Simulation summary

cubic Ag1 Cr4 In1 Te8 (space group F-43m, No. 216) | r2SCAN+rVV10 | Cr spin moment magnitude (with SOC) 3.17 Bohr magnetons | Te spin moment magnitude (with SOC) 0.14 Bohr magnetons | net spin magnetisation including spin-orbit coupling 12.06 μB per formula unit
cubic Fe4 Hf1 Ta1 (space group F-43m, No. 216) | r2SCAN meta-GGA | Hf spin moment magnitude (with SOC) 0.42 Bohr magnetons | Ta spin moment magnitude (with SOC) 0.66 Bohr magnetons | Fe spin moment magnitude (with SOC) 2.38 Bohr magnetons | net spin magnetisation including spin-orbit coupling 7.44 μB per formula unit
monoclinic K2 Np3 O12 V1 (space group C2/m, No. 12) | r2SCAN meta-GGA | Np spin moment magnitude (with SOC) 0.91 Bohr magnetons | V spin moment magnitude (with SOC) 0.72 Bohr magnetons | net spin magnetisation including spin-orbit coupling 1.94 μB per formula unit
orthorhombic Ba1 N5 Np1 Th2 (space group Immm, No. 71) | r2SCAN meta-GGA | Np spin moment magnitude (with SOC) 1.51 Bohr magnetons
cubic Mn1 S8 Ta1 Tl6 (space group P-43m, No. 215) | r2SCAN+rVV10 | Mn spin moment magnitude (with SOC) 1.89 Bohr magnetons | net spin magnetisation including spin-orbit coupling 1.99 μB per formula unit
cubic F6 Li1 Pu1 Rb2 (space group Fm-3m, No. 225) | r2SCAN meta-GGA | Pu spin moment magnitude (with SOC) 4.19 Bohr magnetons | net spin magnetisation including spin-orbit coupling 4.85 μB per formula unit
tetragonal Mn1 Pd4 Pt4 (space group I4/mmm, No. 139) | r2SCAN meta-GGA | Mn spin moment magnitude (with SOC) 4.05 Bohr magnetons | Pd spin moment magnitude (with SOC) 0.24 Bohr magnetons | Pt spin moment magnitude (with SOC) 0.22 Bohr magnetons | net spin magnetisation including spin-orbit coupling 5.87 μB per formula unit
orthorhombic Li1 S4 U1 Zr1 (space group Imma, No. 74) | r2SCAN meta-GGA | U spin moment magnitude (with SOC) 2.12 Bohr magnetons | Zr spin moment magnitude (with SOC) 0.19 Bohr magnetons | net spin magnetisation including spin-orbit coupling 2.76 μB per formula unit
orthorhombic Ir2 Ti1 V1 (space group Cmcm, No. 63) | r2SCAN meta-GGA | V spin moment magnitude (with SOC) 0.89 Bohr magnetons
monoclinic Ac2 Li1 O6 Pd1 (space group P2_1/c, No. 14) | r2SCAN meta-GGA | Pd spin moment magnitude (with SOC) 0.27 Bohr magnetons | net spin magnetisation including spin-orbit coupling 0.95 μB per formula unit
orthorhombic Au2 Ir1 Ti2 (space group Cmmm, No. 65) | r2SCAN meta-GGA | Ti spin moment magnitude (with SOC) 0.49 Bohr magnetons
Na2Ca3PuO6 (space group C2/m) | r2SCAN meta-GGA | Pu spin moment magnitude (with SOC) 3.39 Bohr magnetons
monoclinic I1 Ni1 O6 Sr1 (space group C2, No. 5) | r2SCAN meta-GGA | Ni spin moment magnitude (with SOC) 0.86 Bohr magnetons | net spin magnetisation including spin-orbit coupling 1.00 μB per formula unit
TaNiRuPd (space group Pmmm) | r2SCAN meta-GGA | Ni spin moment magnitude (with SOC) 0.44 Bohr magnetons | Ru spin moment magnitude (with SOC) 0.24 Bohr magnetons | net spin magnetisation including spin-orbit coupling 0.61 μB per formula unit
Ni2IrB (space group Cmcm) | r2SCAN meta-GGA | Ni spin moment magnitude (with SOC) 0.19 Bohr magnetons | Ir spin moment magnitude (with SOC) 0.15 Bohr magnetons | net spin magnetisation including spin-orbit coupling 0.52 μB per formula unit
K4U3ZrSe8 (space group R-3m) | r2SCAN+rVV10 | U spin moment magnitude (with SOC) 2.47 Bohr magnetons | Zr spin moment magnitude (with SOC) 0.60 Bohr magnetons
cubic Hf1 Ru2 Ta1 (space group Fm-3m, No. 225) | r2SCAN meta-GGA | Ru spin moment magnitude (with SOC) 0.17 Bohr magnetons | net spin magnetisation including spin-orbit coupling 0.27 μB per formula unit
cubic B3 H12 Pa1 (space group Fm-3c, No. 226) | r2SCAN meta-GGA | Pa spin moment magnitude (with SOC) 1.33 Bohr magnetons | net spin magnetisation including spin-orbit coupling 1.93 μB per formula unit
orthorhombic Co10 Hf1 Y1 (space group Pmmm, No. 47) | r2SCAN meta-GGA | Y spin moment magnitude (with SOC) 0.25 Bohr magnetons | Hf spin moment magnitude (with SOC) 0.37 Bohr magnetons | net spin magnetisation including spin-orbit coupling 15.17 μB per formula unit
Hf2Zr3Fe2 (space group C2/m) | r2SCAN meta-GGA | Fe spin moment magnitude (with SOC) 1.30 Bohr magnetons
orthorhombic Cr2 Ir5 Ru1 (space group Amm2, No. 38) | r2SCAN meta-GGA | Cr spin moment magnitude (with SOC) 1.99 Bohr magnetons | Ru spin moment magnitude (with SOC) 0.74 Bohr magnetons | Ir spin moment magnitude (with SOC) 0.33 Bohr magnetons | net spin magnetisation including spin-orbit coupling 1.56 μB per formula unit
half-Heusler TiPdSb | r2SCAN meta-GGA | Ti spin moment magnitude (with SOC) 0.88 Bohr magnetons
trigonal Ag1 Br6 Pu1 Tl1 (space group P-31c, No. 163) | r2SCAN+rVV10 | Pu spin moment magnitude (with SOC) 3.85 Bohr magnetons | net spin magnetisation including spin-orbit coupling 3.86 μB per formula unit
monoclinic Cl2 F6 K3 Re1 (space group C2/m, No. 12) | r2SCAN meta-GGA | Re spin moment magnitude (with SOC) 0.88 Bohr magnetons | net spin magnetisation including spin-orbit coupling 1.93 μB per formula unit